According to rev-vdW-DF2, ClF3 on an otherwise clean Ir(111) surface (coverage 0.98 per nm², reacted: split into Cl (on Ir) and 3 × F (on Ir), 3 Cl-F bonds opened) has a shortest F_ads–Ir_surf bond distance of 1.96 Å.